First-principles data

| Compound | Symmetry | Functional | Remark | Current spin polarization along the optimal direction [%] | Maximum altermagnetic splitting ΔE_max [eV] | Average altermagnetic spin splitting [eV] |
|---|---|---|---|---|---|---|
| Ti2O3 | C2/c | r2SCAN+U | not an altermagnet | 0.00 | 0.00 | 0.000 |